SnZn₂Sb₂ [I4cm] was studied in hybrid DFT (HSE06) (remark: doubtful: it includes the strain energy of another functional's geometry), where its ΔH_f equals 0.0 eV/atom.
Within DFT-PBEsol, Hf₅Ti₃C₈ [C2/m] is found to have a ΔH_f of -0.4 eV/atom.
Hf8FeCoZn2 [I4/mmm] was studied in DFT (r2SCAN), where its ΔH_f equals -0.2 eV/atom.
ThP₂S₆ [P4₂/m] was studied in DFT (r2SCAN), where its ΔH_f equals -1.0 eV/atom.
Within PET-OMat-S (machine-learned potential), Fe₄Pt₅ [I4/mmm] is found to have a ΔH_f of -0.2 eV/atom.
Within MACE-MPA-0 (machine-learned potential), VHfNbC₃ [P3m1] is found to have a ΔH_f of -0.6 eV/atom.
Within rev-vdW-DF2, ScTiP [P4/nmm] (remark: doubtful: it includes the strain energy of another functional's geometry) is found to have a ΔH_f of -1.2 eV/atom.
Within DFT (r2SCAN), ScHfTe₄ [P2/m] (remark: doubtful: it includes the strain energy of another functional's geometry) is found to have a ΔH_f of -1.1 eV/atom.
Within PET-OMat-S (machine-learned potential), Mo₄Cr₉ [R-3m] is found to have a ΔH_f of 0.1 eV/atom.
Hf₂Cu₂Ga [P4/mbm] was studied in MACE-MPA-0 (machine-learned potential), where its ΔH_f equals -0.3 eV/atom.
Within r²SCAN+rVV10, Ta₂VO₆ [C2/m] is found to have a ΔH_f of -2.9 eV/atom.
Within GAM, Cu4CaCdSi2Te8 [Amm2] (remark: doubtful: it includes the strain energy of another functional's geometry) is found to have a ΔH_f of -0.1 eV/atom.
Pd₂AuZn₆ [P-62m] was studied in PET-OMAD-S (machine-learned potential), where its ΔH_f equals -0.3 eV/atom.
Within DFT-PBEsol, Ti2V3Al [Amm2] is found to have a ΔH_f of -0.1 eV/atom.
Within PET-MAD-S 1.6 (machine-learned potential), Na9Ta2VTe12 [P3m1] is found to have a ΔH_f of -0.8 eV/atom.
Within MS1, MgYSc₄ [P4/mmm] (remark: doubtful: it includes the strain energy of another functional's geometry) is found to have a ΔH_f of 0.0 eV/atom.